Relaxed structures from a DFT study of these cases:
- a 2-atom Bi cluster on monolayer 1T-PtSe2
- a single Bi adatom on monolayer 1T-PtSe2
- a 3-atom Bi cluster on monolayer 1T-PtSe2
- a 4-atom Bi cluster on monolayer 1T-PtSe2
- a 5-atom Bi cluster on monolayer 1T-PtSe2
- a 6-atom Bi cluster on monolayer 1T-PtSe2

They can include metastable forms and reference structures, such as a clean host or a free molecule. Learned potentials proposed many of the starting structures, and made any amorphous part.

A slab (Bi4Pt16Se32), relaxed in rev-vdW-DF2:
52
Lattice="14.8747 0 0 7.4374 12.8819 0 0 0 21.3984" pbc="T T F"
Se 3.728 2.142 2.042
Se 7.428 2.141 2.041
Se 11.164 2.14 1.99
Se 14.868 2.139 1.99
Se 5.578 5.359 2.022
Se 9.355 5.351 1.999
Se 13.016 5.364 2.006
Se 16.677 5.352 2
Se 7.439 8.602 2.027
Se 18.591 8.603 2.027
Se 9.307 11.798 2.044
Se 16.723 11.798 2.044
Se 20.453 11.821 2.004
Se 11.153 8.591 2.062
Se 14.877 8.591 2.062
Se 13.015 11.804 2.058
Pt 11.157 0.003 3.341
Pt 14.874 0.003 3.341
Pt 9.31 3.216 3.34
Pt 13.016 3.216 3.321
Pt 16.721 3.216 3.341
Pt 7.444 6.438 3.316
Pt 18.587 6.438 3.316
Pt 3.718 -0.001 3.379
Pt 7.437 -0.001 3.378
Pt 5.578 3.219 3.382
Pt 11.174 6.43 3.358
Pt 14.857 6.43 3.358
Pt 9.292 9.663 3.386
Pt 13.015 9.661 3.39
Pt 16.738 9.663 3.386
Pt 20.452 9.688 3.351
Se 1.848 1.079 4.683
Se 5.578 1.069 4.714
Se 9.308 1.079 4.682
Se 13.015 1.081 4.656
Se 3.698 4.312 4.667
Se 7.458 4.312 4.666
Se 11.17 4.279 4.67
Se 14.861 4.279 4.67
Se 9.264 7.497 4.696
Se 13.015 7.507 4.709
Se 16.767 7.497 4.696
Se 5.577 7.565 4.686
Se 7.429 10.748 4.697
Se 11.152 10.736 4.714
Se 14.879 10.737 4.714
Se 18.601 10.749 4.696
Bi 7.163 8.166 7.232
Bi 18.878 8.171 7.226
Bi 4.082 5.284 7.766
Bi 7.07 5.278 7.766

A slab (Bi4Pt16Se32), relaxed in PBEsol:
52
Lattice="14.8016 0 0 7.4008 12.8186 0 0 0 21.2933" pbc="T T F"
Se 11.094 2.141 2.023
Se 14.809 2.141 2.023
Se 12.952 5.371 2.034
Se 9.278 11.735 2.033
Se 12.952 11.749 2.05
Se 16.625 11.735 2.032
Se 20.352 11.742 2.022
Se 3.702 2.137 2.055
Se 7.4 2.137 2.055
Se 5.551 5.341 2.055
Se 9.25 5.342 2.055
Se 16.652 5.342 2.055
Se 7.401 8.545 2.055
Se 11.102 8.547 2.05
Se 14.801 8.546 2.05
Se 18.501 8.544 2.055
Pt 9.253 3.203 3.345
Pt 12.951 3.21 3.306
Pt 16.649 3.203 3.346
Pt 11.101 6.413 3.347
Pt 14.802 6.413 3.347
Pt 9.254 9.612 3.348
Pt 12.952 9.614 3.346
Pt 16.649 9.612 3.347
Pt 20.352 9.617 3.345
Pt 7.406 12.816 3.305
Pt 11.105 12.817 3.347
Pt 14.799 12.817 3.347
Pt 18.497 12.816 3.304
Pt 5.551 3.204 3.352
Pt 3.7 6.409 3.352
Pt 7.401 6.409 3.352
Se 1.836 1.06 4.633
Se 5.551 1.069 4.648
Se 9.266 1.061 4.633
Se 12.951 1.067 4.581
Se 3.697 4.271 4.646
Se 7.404 4.271 4.645
Se 11.115 4.264 4.633
Se 14.788 4.264 4.634
Se 5.551 7.482 4.645
Se 9.25 7.477 4.649
Se 12.952 7.479 4.643
Se 16.653 7.477 4.649
Se 7.399 10.698 4.633
Se 11.103 10.681 4.643
Se 14.8 10.681 4.643
Se 18.503 10.698 4.633
Bi 14.48 1.909 7.629
Bi 11.493 1.996 7.64
Bi 20.312 12.185 7.659
Bi 12.971 1.113 10.094

A slab (Bi4Pt16Se32), relaxed in rev-vdW-DF2:
52
Lattice="14.8747 0 0 7.4374 12.8819 0 0 0 21.3984" pbc="T T F"
Se 3.722 2.147 2.039
Se 7.435 2.147 2.039
Se 11.148 2.151 2.009
Se 14.882 2.151 2.01
Se 5.578 5.368 2.042
Se 9.295 5.37 2.039
Se 13.015 5.396 2.019
Se 16.735 5.37 2.039
Se 7.439 8.586 2.039
Se 11.156 8.588 2.033
Se 14.874 8.589 2.033
Se 18.592 8.586 2.039
Se 9.321 11.794 2.019
Se 13.016 11.807 2.033
Se 16.709 11.794 2.018
Se 20.453 11.8 2.009
Pt 13.015 3.224 3.325
Pt 7.441 12.879 3.325
Pt 18.59 12.88 3.325
Pt 1.858 3.22 3.36
Pt 5.578 3.221 3.369
Pt 9.298 3.22 3.361
Pt 3.719 6.441 3.369
Pt 7.437 6.441 3.37
Pt 11.156 6.445 3.364
Pt 14.875 6.445 3.363
Pt 5.578 9.663 3.361
Pt 9.3 9.659 3.364
Pt 13.015 9.661 3.36
Pt 16.731 9.659 3.363
Pt 11.16 12.88 3.363
Pt 14.872 12.88 3.363
Se 13.015 1.073 4.633
Se 1.848 1.066 4.679
Se 5.578 1.074 4.696
Se 9.308 1.066 4.681
Se 3.714 4.292 4.695
Se 7.442 4.292 4.696
Se 11.168 4.287 4.68
Se 14.863 4.287 4.68
Se 5.578 7.52 4.696
Se 9.296 7.515 4.697
Se 13.015 7.517 4.69
Se 16.734 7.514 4.697
Se 7.438 10.748 4.681
Se 11.158 10.734 4.689
Se 14.873 10.734 4.689
Se 18.593 10.748 4.68
Bi 14.557 1.92 7.751
Bi 11.542 2.012 7.759
Bi 20.407 12.238 7.782
Bi 13.03 1.121 10.237

A slab (Bi5Pt16Se32, net moment 1 μB), relaxed in r2SCAN+rVV10:
53
Lattice="14.7368 0 0 7.3684 12.7624 0 0 0 21.2" pbc="T T F"
Se 12.865 5.344 1.925
Se 3.694 2.126 2.018
Se 7.362 2.119 2.037
Se 11.036 2.142 1.98
Se 14.746 2.116 1.989
Se 5.52 5.311 2.025
Se 9.201 5.308 1.983
Se 16.593 5.315 1.994
Se 7.369 8.502 2
Se 11.058 8.501 1.963
Se 14.72 8.506 1.968
Se 18.438 8.513 2.02
Se 9.209 11.71 2.01
Se 12.905 11.711 2.023
Se 16.578 11.705 2.016
Se 20.266 11.686 2.019
Pt 0.002 0.001 3.342
Pt 3.686 0 3.343
Pt 1.841 3.191 3.325
Pt 9.21 3.196 3.339
Pt 12.893 3.207 3.271
Pt 3.684 6.382 3.349
Pt 7.37 6.378 3.331
Pt 11.045 6.381 3.295
Pt 14.721 6.375 3.278
Pt 9.215 9.571 3.309
Pt 12.889 9.563 3.313
Pt 16.586 9.574 3.314
Pt 18.426 12.758 3.323
Pt 5.525 3.189 3.358
Pt 5.531 9.573 3.354
Pt 14.741 12.76 3.371
Se 12.888 1.094 4.636
Se 11.069 4.266 4.622
Se 14.72 4.261 4.617
Se 9.219 7.445 4.637
Se 12.888 7.43 4.614
Se 16.55 7.444 4.628
Se 11.052 10.622 4.648
Se 1.84 1.07 4.661
Se 5.521 1.061 4.685
Se 9.239 1.063 4.673
Se 3.673 4.254 4.67
Se 7.374 4.261 4.673
Se 5.541 7.442 4.678
Se 7.389 10.628 4.671
Se 14.742 10.606 4.655
Se 18.42 10.636 4.678
Bi 20.277 12.124 7.459
Bi 17.642 8.196 7.622
Bi 10.147 0.114 7.782
Bi 5.605 9.249 7.755
Bi 15.886 10.457 7.787

A slab (Bi5Pt16Se32, net moment 1 μB), relaxed in r2SCAN+rVV10:
53
Lattice="14.7368 0 0 7.3684 12.7624 0 0 0 21.2" pbc="T T F"
Se 16.507 5.266 1.933
Se 3.69 2.128 2.013
Se 7.361 2.128 2.013
Se 11.038 2.137 1.986
Se 14.729 2.123 1.984
Se 5.524 5.332 2.027
Se 9.202 5.312 1.99
Se 12.893 5.292 1.954
Se 7.38 8.522 2.019
Se 11.049 8.516 1.999
Se 14.738 8.511 1.987
Se 18.446 8.504 2.025
Se 9.213 11.699 2.019
Se 12.896 11.704 2.01
Se 16.574 11.695 2.001
Se 20.265 11.7 2.001
Pt 3.688 0.004 3.339
Pt 7.369 0 3.336
Pt 11.05 0.007 3.312
Pt 14.737 0.003 3.332
Pt 5.524 3.196 3.344
Pt 9.206 3.193 3.33
Pt 12.889 3.187 3.309
Pt 16.568 3.184 3.316
Pt 7.388 6.387 3.336
Pt 11.06 6.374 3.296
Pt 14.721 6.368 3.288
Pt 18.392 6.36 3.315
Pt 9.223 9.578 3.346
Pt 12.899 9.57 3.323
Pt 16.581 9.567 3.325
Pt 5.545 9.591 3.351
Se 12.89 1.066 4.646
Se 11.058 4.259 4.635
Se 14.726 4.254 4.629
Se 12.896 7.434 4.631
Se 16.552 7.418 4.622
Se 18.416 10.656 4.647
Se 1.841 1.068 4.66
Se 5.53 1.066 4.666
Se 9.216 1.066 4.653
Se 3.66 4.25 4.652
Se 7.37 4.263 4.666
Se 9.239 7.442 4.656
Se 5.598 7.483 4.697
Se 7.383 10.642 4.692
Se 11.067 10.637 4.664
Se 14.74 10.628 4.655
Bi 6.943 8.001 7.197
Bi 17.428 8.37 7.916
Bi 19.81 10.208 7.953
Bi 4.759 6.226 8.303
Bi 19.173 8.432 10.351

A slab (Bi5Pt16Se32, net moment 1 μB), relaxed in r2SCAN+rVV10:
53
Lattice="14.7368 0 0 7.3684 12.7624 0 0 0 21.2" pbc="T T F"
Se 3.683 2.127 1.991
Se 7.369 2.149 1.974
Se 11.056 2.124 2.006
Se 14.735 2.125 2.017
Se 5.545 5.306 1.972
Se 9.212 5.319 1.987
Se 12.916 5.307 2.015
Se 16.617 5.294 1.968
Se 7.367 8.513 2.005
Se 11.053 8.532 2.015
Se 14.704 8.49 2.037
Se 18.413 8.513 1.998
Se 9.208 11.699 2.017
Se 12.894 11.738 1.973
Se 16.579 11.69 1.999
Se 20.263 11.699 2.011
Pt 0 0 3.34
Pt 3.688 0 3.33
Pt 7.371 0.018 3.298
Pt 1.844 3.193 3.329
Pt 5.527 3.191 3.313
Pt 9.21 3.194 3.317
Pt 12.894 3.181 3.342
Pt 14.765 6.335 3.344
Pt 3.702 6.374 3.297
Pt 7.37 6.379 3.316
Pt 11.049 6.38 3.306
Pt 9.201 9.576 3.342
Pt 12.868 9.618 3.346
Pt 16.567 9.565 3.333
Pt 20.258 9.57 3.329
Pt 18.417 12.759 3.33
Se 5.533 1.069 4.638
Se 9.205 1.068 4.642
Se 3.692 4.257 4.637
Se 7.368 4.254 4.638
Se 5.527 7.438 4.641
Se 16.609 7.42 4.641
Se 14.732 10.673 4.643
Se 1.847 1.067 4.66
Se 12.889 1.055 4.663
Se 14.744 4.222 4.681
Se 11.051 4.262 4.651
Se 9.215 7.44 4.651
Se 12.866 7.431 4.652
Se 7.357 10.635 4.663
Se 18.411 10.629 4.654
Se 11.027 10.656 4.683
Bi 11.828 6.879 7.239
Bi 15.594 8.987 7.744
Bi 14.619 6.161 8.135
Bi 12.674 9.636 8.123
Bi 14.259 8.249 10.318

A slab (Bi5Pt16Se32, net moment 1 μB), relaxed in r2SCAN+rVV10:
53
Lattice="14.7368 0 0 7.3684 12.7624 0 0 0 21.2" pbc="T T F"
Se 12.874 5.329 1.923
Se 3.693 2.125 2.018
Se 7.362 2.114 2.028
Se 11.046 2.126 1.982
Se 14.746 2.115 1.994
Se 5.517 5.316 2.022
Se 9.198 5.311 1.971
Se 16.594 5.314 1.993
Se 7.366 8.51 2.002
Se 11.05 8.513 1.956
Se 14.72 8.505 1.966
Se 18.435 8.515 2.022
Se 9.208 11.711 2.015
Se 12.903 11.714 2.02
Se 16.584 11.703 2.022
Se 20.262 11.688 2.026
Pt 0 0.001 3.347
Pt 3.686 0.001 3.346
Pt 1.843 3.191 3.328
Pt 9.214 3.195 3.321
Pt 12.893 3.203 3.28
Pt 7.372 6.381 3.324
Pt 11.048 6.383 3.276
Pt 14.722 6.374 3.277
Pt 18.42 6.382 3.35
Pt 9.215 9.572 3.314
Pt 12.887 9.565 3.307
Pt 16.583 9.572 3.321
Pt 18.425 12.757 3.34
Pt 5.527 3.19 3.351
Pt 5.529 9.572 3.358
Pt 14.74 12.76 3.368
Se 12.89 1.095 4.648
Se 11.063 4.271 4.614
Se 14.722 4.262 4.621
Se 9.224 7.441 4.631
Se 12.885 7.431 4.606
Se 16.548 7.442 4.636
Se 1.84 1.07 4.667
Se 5.522 1.065 4.685
Se 9.232 1.071 4.674
Se 3.676 4.252 4.67
Se 7.38 4.26 4.662
Se 5.542 7.438 4.678
Se 7.39 10.627 4.674
Se 11.053 10.624 4.652
Se 14.737 10.607 4.657
Se 18.419 10.633 4.685
Bi 20.255 12.094 7.469
Bi 17.581 8.183 7.661
Bi 10.134 0.112 7.811
Bi 5.554 9.219 7.818
Bi 15.849 10.462 7.809

A slab (Bi5Pt16Se32, net moment 1 μB), relaxed in r2SCAN+rVV10:
53
Lattice="14.7368 0 0 7.3684 12.7624 0 0 0 21.2" pbc="T T F"
Se 9.281 5.277 1.926
Se 3.687 2.128 2.01
Se 7.357 2.127 1.998
Se 11.07 2.124 1.956
Se 14.748 2.12 1.988
Se 5.527 5.338 2.034
Se 12.906 5.306 1.958
Se 16.583 5.314 1.995
Se 7.35 8.498 2.033
Se 11.047 8.518 1.997
Se 14.742 8.517 2.012
Se 18.407 8.515 2.023
Se 9.211 11.696 2.009
Se 12.89 11.702 2.01
Se 16.575 11.691 2.012
Se 20.267 11.696 1.994
Pt 0 0.001 3.326
Pt 3.682 0.001 3.337
Pt 7.366 0.004 3.332
Pt 11.054 0.009 3.31
Pt 1.841 3.19 3.327
Pt 5.529 3.193 3.338
Pt 9.226 3.184 3.288
Pt 12.901 3.188 3.297
Pt 7.4 6.363 3.322
Pt 11.066 6.372 3.289
Pt 14.73 6.376 3.311
Pt 18.401 6.386 3.346
Pt 9.209 9.569 3.338
Pt 12.891 9.573 3.331
Pt 20.248 9.585 3.347
Pt 16.571 9.577 3.356
Se 9.216 1.073 4.641
Se 12.89 1.071 4.637
Se 7.406 4.238 4.637
Se 11.06 4.25 4.616
Se 14.729 4.254 4.637
Se 9.242 7.421 4.636
Se 12.889 7.435 4.64
Se 1.837 1.066 4.657
Se 5.526 1.065 4.661
Se 3.678 4.253 4.666
Se 16.555 7.437 4.673
Se 5.439 7.494 4.712
Se 7.365 10.642 4.664
Se 11.051 10.634 4.66
Se 14.725 10.643 4.668
Se 18.417 10.66 4.672
Bi 18.831 8.278 7.149
Bi 7.788 6.154 7.752
Bi 4.864 5.51 8.08
Bi 6.873 9.005 8.078
Bi 6.404 6.951 10.274

A slab (Bi5Pt16Se32, net moment 0.5 μB), relaxed in PBEsol:
53
Lattice="14.8016 0 0 7.4008 12.8186 0 0 0 21.2933" pbc="T T F"
Se 11.088 2.144 2.033
Se 14.816 2.128 2.046
Se 9.23 5.33 2.011
Se 12.928 5.34 1.953
Se 7.407 8.535 2.034
Se 11.09 8.535 1.965
Se 14.75 8.514 1.972
Se 20.36 11.752 2.046
Se 3.717 2.144 2.08
Se 7.393 2.118 2.109
Se 5.532 5.345 2.106
Se 16.68 5.337 2.055
Se 18.518 8.544 2.06
Se 9.253 11.767 2.052
Se 12.97 11.779 2.068
Se 16.655 11.767 2.061
Pt 11.115 0 3.342
Pt 12.95 3.216 3.296
Pt 11.091 6.405 3.273
Pt 14.777 6.393 3.283
Pt 5.56 9.625 3.344
Pt 9.26 9.611 3.308
Pt 12.931 9.6 3.293
Pt 16.648 9.613 3.29
Pt 0.005 0.003 3.358
Pt 3.705 0.002 3.364
Pt 1.853 3.206 3.357
Pt 5.551 3.207 3.399
Pt 9.254 3.211 3.36
Pt 7.41 6.411 3.358
Pt 18.494 6.419 3.405
Pt 14.809 12.809 3.416
Se 12.952 1.093 4.641
Se 11.119 4.297 4.599
Se 14.783 4.281 4.612
Se 9.281 7.481 4.604
Se 12.927 7.459 4.565
Se 16.595 7.504 4.605
Se 14.801 10.619 4.616
Se 7.419 10.673 4.648
Se 11.103 10.663 4.621
Se 1.849 1.069 4.654
Se 5.54 1.063 4.691
Se 9.298 1.058 4.681
Se 3.686 4.269 4.686
Se 7.417 4.285 4.672
Se 5.567 7.516 4.676
Se 18.518 10.691 4.661
Bi 20.26 11.746 7.071
Bi 10.198 0.034 7.583
Bi 17.28 8.148 7.586
Bi 5.291 8.87 7.566
Bi 15.751 10.605 7.621

A slab (Bi5Pt16Se32, net moment 0.5 μB), relaxed in rev-vdW-DF2:
53
Lattice="14.8747 0 0 7.4374 12.8819 0 0 0 21.3984" pbc="T T F"
Se 14.889 2.141 2.033
Se 11.144 2.154 2.021
Se 9.281 5.362 2
Se 12.989 5.364 1.953
Se 16.758 5.363 2.036
Se 7.439 8.579 2.023
Se 11.141 8.574 1.959
Se 14.821 8.558 1.958
Se 18.611 8.589 2.042
Se 9.3 11.824 2.037
Se 13.028 11.831 2.046
Se 16.741 11.822 2.044
Se 20.463 11.812 2.034
Se 7.433 2.134 2.085
Se 3.732 2.153 2.064
Se 5.567 5.366 2.079
Pt 13.015 3.23 3.322
Pt 11.146 6.437 3.306
Pt 14.85 6.427 3.303
Pt 12.992 9.645 3.312
Pt 9.303 9.659 3.33
Pt 16.731 9.658 3.309
Pt 0.007 0.005 3.374
Pt 3.724 0.002 3.379
Pt 11.171 -0.001 3.36
Pt 1.863 3.224 3.376
Pt 5.58 3.221 3.407
Pt 9.3 3.231 3.376
Pt 7.444 6.441 3.373
Pt 18.589 6.447 3.405
Pt 5.586 9.674 3.365
Pt 14.88 12.872 3.419
Se 12.995 7.499 4.624
Se 16.684 7.533 4.647
Se 1.86 1.075 4.703
Se 5.572 1.068 4.734
Se 9.337 1.063 4.721
Se 13.018 1.099 4.687
Se 3.71 4.294 4.727
Se 7.451 4.304 4.717
Se 11.172 4.313 4.657
Se 14.858 4.304 4.665
Se 5.589 7.546 4.718
Se 9.318 7.519 4.659
Se 7.458 10.73 4.695
Se 11.157 10.717 4.673
Se 14.872 10.678 4.655
Se 18.608 10.745 4.707
Bi 20.314 11.779 7.247
Bi 10.192 0.056 7.697
Bi 17.244 8.19 7.746
Bi 15.725 10.68 7.733
Bi 5.221 8.881 7.756

A slab (Bi5Pt16Se32, net moment 0.5 μB), relaxed in PBEsol:
53
Lattice="14.8016 0 0 7.4008 12.8186 0 0 0 21.2933" pbc="T T F"
Se 14.807 2.133 2.03
Se 11.106 2.152 2.01
Se 9.317 5.303 2.005
Se 12.94 5.329 2.01
Se 16.64 5.332 2.022
Se 18.488 8.554 2.031
Se 20.354 11.765 2.023
Se 3.707 2.138 2.056
Se 7.393 2.14 2.059
Se 5.566 5.35 2.068
Se 7.401 8.528 2.068
Se 11.095 8.551 2.059
Se 14.803 8.551 2.053
Se 9.253 11.744 2.056
Se 16.648 11.746 2.053
Se 12.949 11.752 2.058
Pt 11.103 0.01 3.325
Pt 14.8 0.003 3.337
Pt 9.264 3.198 3.331
Pt 12.953 3.204 3.318
Pt 16.648 3.204 3.336
Pt 7.43 6.392 3.347
Pt 11.113 6.402 3.331
Pt 14.794 6.403 3.324
Pt 18.485 6.411 3.324
Pt 20.342 9.628 3.324
Pt 3.699 0.001 3.352
Pt 7.4 0.002 3.351
Pt 5.552 3.207 3.362
Pt 9.25 9.612 3.362
Pt 12.95 9.614 3.351
Pt 16.649 9.616 3.354
Se 1.845 1.071 4.64
Se 9.259 1.071 4.635
Se 12.947 1.075 4.619
Se 3.689 4.284 4.64
Se 7.43 4.264 4.644
Se 11.112 4.267 4.624
Se 14.794 4.274 4.619
Se 9.273 7.457 4.644
Se 12.953 7.469 4.635
Se 16.662 7.473 4.643
Se 7.385 10.687 4.64
Se 14.8 10.683 4.648
Se 18.511 10.676 4.644
Se 5.549 1.067 4.651
Se 5.451 7.535 4.661
Se 11.102 10.684 4.651
Bi 18.76 8.396 7.022
Bi 7.681 6.252 7.546
Bi 4.761 5.609 7.872
Bi 6.771 9.1 7.871
Bi 6.287 7.055 10.067

A slab (Bi5Pt16Se32, net moment 0.5 μB), relaxed in rev-vdW-DF2:
53
Lattice="14.8747 0 0 7.4374 12.8819 0 0 0 21.3984" pbc="T T F"
Se 3.724 2.147 2.042
Se 7.43 2.148 2.04
Se 14.88 2.145 2.018
Se 11.165 2.16 1.992
Se 9.374 5.322 1.978
Se 13.009 5.353 1.992
Se 16.728 5.358 2.009
Se 11.151 8.593 2.039
Se 14.876 8.595 2.039
Se 18.575 8.599 2.025
Se 9.3 11.804 2.041
Se 13.013 11.81 2.044
Se 16.729 11.804 2.039
Se 20.458 11.819 2.009
Se 5.592 5.382 2.057
Se 7.431 8.568 2.057
Pt 11.158 0.009 3.34
Pt 9.31 3.213 3.344
Pt 13.018 3.219 3.337
Pt 11.169 6.432 3.343
Pt 14.868 6.435 3.34
Pt 18.57 6.445 3.347
Pt 20.438 9.68 3.346
Pt 3.718 0.001 3.371
Pt 7.436 0.002 3.369
Pt 14.875 0.003 3.353
Pt 5.58 3.224 3.375
Pt 16.731 3.219 3.354
Pt 7.474 6.42 3.362
Pt 9.295 9.658 3.374
Pt 13.013 9.661 3.369
Pt 16.728 9.665 3.376
Se 1.854 1.077 4.689
Se 5.578 1.075 4.699
Se 9.305 1.078 4.682
Se 13.011 1.078 4.67
Se 3.707 4.303 4.687
Se 7.469 4.281 4.683
Se 11.166 4.288 4.67
Se 14.869 4.295 4.67
Se 9.325 7.494 4.682
Se 13.015 7.505 4.682
Se 16.73 7.509 4.696
Se 5.478 7.573 4.71
Se 7.424 10.741 4.686
Se 11.155 10.734 4.699
Se 14.87 10.737 4.699
Se 18.596 10.741 4.696
Bi 18.963 8.376 7.165
Bi 7.841 6.218 7.74
Bi 4.889 5.571 8.056
Bi 6.915 9.094 8.054
Bi 6.429 7.03 10.275

A slab (Bi6Pt16Se32), relaxed in r2SCAN+rVV10:
54
Lattice="14.7368 0 0 7.3684 12.7624 0 0 0 21.2" pbc="T T F"
Se 11.214 1.991 1.893
Se 20.263 11.72 1.944
Se 3.717 2.135 2.045
Se 14.728 2.133 1.973
Se 7.349 2.201 2.026
Se 9.152 5.343 2.01
Se 12.892 5.288 1.997
Se 16.576 5.335 2.01
Se 7.36 8.486 2.008
Se 14.731 8.505 2.001
Se 18.419 8.54 1.995
Se 11.05 8.553 1.97
Se 16.628 11.643 1.951
Se 9.244 11.664 1.964
Se 12.89 11.724 2.002
Se 5.512 5.289 2.085
Pt 7.375 0.012 3.291
Pt 9.239 3.226 3.269
Pt 12.901 3.163 3.339
Pt 16.565 3.192 3.321
Pt 11.043 6.401 3.288
Pt 14.721 6.38 3.332
Pt 9.208 9.566 3.323
Pt 12.892 9.589 3.317
Pt 16.575 9.56 3.338
Pt 20.265 9.584 3.313
Pt 18.448 12.705 3.316
Pt 7.385 12.755 3.282
Pt 11.043 12.761 3.339
Pt 5.522 3.173 3.442
Pt 7.345 6.389 3.385
Pt 18.397 6.411 3.355
Se 9.239 1.07 4.518
Se 12.922 1.018 4.636
Se 1.821 1.064 4.646
Se 11.046 4.274 4.587
Se 12.877 7.456 4.633
Se 7.368 10.642 4.627
Se 14.743 10.65 4.642
Se 5.545 1.01 4.713
Se 3.63 4.273 4.66
Se 14.736 4.256 4.673
Se 5.504 7.454 4.705
Se 9.219 7.453 4.655
Se 16.543 7.456 4.677
Se 11.047 10.633 4.651
Se 18.42 10.613 4.674
Se 7.318 4.318 4.811
Bi 9.069 0.847 7.318
Bi 6.035 5.196 7.337
Bi 3.256 4.061 7.463
Bi 10.17 3.575 7.582
Bi 11.971 1.365 7.736
Bi 5.543 2.306 7.746

A slab (Bi6Pt16Se32), relaxed in r2SCAN+rVV10:
54
Lattice="14.7368 0 0 7.3684 12.7624 0 0 0 21.2" pbc="T T F"
Se 16.667 11.695 1.889
Se 7.385 2.086 1.991
Se 11.055 2.132 1.978
Se 14.75 2.131 2.018
Se 3.67 2.159 2.045
Se 5.508 5.344 2.013
Se 9.239 5.276 1.972
Se 12.895 5.31 1.992
Se 7.353 8.534 2
Se 11.036 8.509 1.999
Se 14.71 8.52 1.976
Se 18.427 8.494 2.003
Se 9.213 11.701 2.005
Se 12.883 11.709 2.011
Se 20.299 11.667 1.977
Se 16.604 5.311 2.053
Pt 3.675 0.012 3.343
Pt 5.517 3.223 3.342
Pt 9.215 3.164 3.327
Pt 12.893 3.189 3.323
Pt 7.388 6.38 3.293
Pt 11.047 6.371 3.315
Pt 14.715 6.385 3.321
Pt 9.204 9.578 3.332
Pt 12.878 9.574 3.326
Pt 16.561 9.616 3.281
Pt 20.253 9.571 3.344
Pt 14.77 12.72 3.29
Pt 7.372 12.761 3.331
Pt 18.447 12.756 3.281
Pt 16.562 3.192 3.385
Pt 3.702 6.356 3.405
Se 9.231 1.019 4.623
Se 12.889 1.06 4.641
Se 11.051 4.247 4.649
Se 7.389 4.264 4.632
Se 9.21 7.436 4.631
Se 12.881 7.444 4.647
Se 16.533 7.51 4.587
Se 14.738 10.635 4.634
Se 18.4 10.646 4.632
Se 1.833 1.057 4.694
Se 5.507 1.098 4.655
Se 14.707 4.269 4.679
Se 5.549 7.452 4.691
Se 7.362 10.639 4.66
Se 11.05 10.641 4.66
Se 3.668 4.217 4.751
Bi 16.061 7.754 7.33
Bi 4.517 1.699 7.355
Bi 6.562 3.787 7.7
Bi 17.468 5.185 7.677
Bi 19.008 7.612 7.711
Bi 7.429 1.064 7.81

A slab (Bi6Pt16Se32, net moment 2 μB), relaxed in r2SCAN+rVV10:
54
Lattice="14.7368 0 0 7.3684 12.7624 0 0 0 21.2" pbc="T T F"
Se 11.052 2.151 1.936
Se 20.283 11.764 1.941
Se 3.682 2.122 2.01
Se 7.359 2.113 2.015
Se 14.748 2.151 1.972
Se 5.53 5.303 2.024
Se 9.189 5.308 1.976
Se 12.88 5.317 1.951
Se 16.586 5.329 2.008
Se 7.372 8.493 2.009
Se 11.026 8.503 1.982
Se 14.688 8.515 2.001
Se 18.427 8.493 2.028
Se 9.223 11.704 2.008
Se 12.907 11.691 2.04
Se 16.583 11.665 2.027
Pt 3.689 0.002 3.346
Pt 11.076 0.039 3.291
Pt 14.747 0.021 3.307
Pt 5.521 3.176 3.346
Pt 9.207 3.188 3.309
Pt 12.888 3.198 3.286
Pt 16.58 3.198 3.33
Pt 7.358 6.364 3.346
Pt 11.053 6.365 3.294
Pt 14.723 6.382 3.312
Pt 5.544 9.593 3.301
Pt 9.207 9.593 3.34
Pt 12.862 9.558 3.345
Pt 3.698 6.367 3.358
Pt 16.575 9.534 3.364
Pt 14.753 12.757 3.359
Se 12.909 1.089 4.623
Se 11.054 4.248 4.623
Se 14.721 4.256 4.631
Se 9.218 7.424 4.618
Se 12.871 7.419 4.644
Se 18.474 10.696 4.593
Se 1.839 1.073 4.655
Se 5.533 1.057 4.675
Se 9.242 1.073 4.654
Se 3.685 4.24 4.684
Se 7.362 4.231 4.671
Se 5.53 7.441 4.702
Se 16.57 7.399 4.671
Se 11.042 10.64 4.678
Se 14.74 10.623 4.694
Se 7.35 10.67 4.653
Bi 19.084 10.865 7.359
Bi 6.24 5.889 7.477
Bi 9.073 6.596 7.455
Bi 17.472 8.43 7.644
Bi 16.052 10.927 7.565
Bi 7.076 8.607 8.225

A slab (Bi6Pt16Se32), relaxed in r2SCAN+rVV10:
54
Lattice="14.7368 0 0 7.3684 12.7624 0 0 0 21.2" pbc="T T F"
Se 3.678 2.134 1.992
Se 7.38 2.118 1.99
Se 11.044 2.122 1.993
Se 14.731 2.127 2.008
Se 5.528 5.321 1.995
Se 9.214 5.318 2.008
Se 12.889 5.316 2.008
Se 16.577 5.321 2.003
Se 7.371 8.512 2.007
Se 11.051 8.508 2.015
Se 14.734 8.532 1.998
Se 18.415 8.522 2
Se 9.204 11.691 2
Se 12.911 11.682 1.994
Se 16.589 11.684 1.982
Se 20.26 11.695 1.999
Pt 3.687 -0.001 3.304
Pt 5.53 3.19 3.312
Pt 9.211 3.187 3.326
Pt 12.889 3.189 3.328
Pt 16.576 3.193 3.329
Pt 3.687 6.387 3.321
Pt 7.369 6.382 3.327
Pt 11.052 6.382 3.341
Pt 14.735 6.389 3.316
Pt 9.21 9.571 3.34
Pt 12.895 9.571 3.341
Pt 16.578 9.575 3.334
Pt 20.262 9.573 3.329
Pt 7.366 12.759 3.328
Pt 14.748 12.756 3.311
Pt 18.418 12.759 3.316
Se 1.846 1.059 4.642
Se 5.534 1.056 4.634
Se 9.213 1.058 4.646
Se 3.691 4.259 4.641
Se 7.362 4.25 4.648
Se 12.889 1.058 4.654
Se 11.05 4.249 4.657
Se 14.73 4.264 4.655
Se 5.526 7.444 4.654
Se 9.206 7.443 4.664
Se 12.902 7.442 4.66
Se 16.578 7.441 4.655
Se 7.365 10.637 4.66
Se 14.739 10.642 4.655
Se 18.423 10.64 4.653
Se 11.053 10.653 4.655
Bi 15.32 2.193 7.648
Bi 16.828 4.811 7.659
Bi 3.218 0.666 7.775
Bi 4.721 3.275 7.768
Bi 15.966 3.559 10.289
Bi 3.83 2.054 10.407
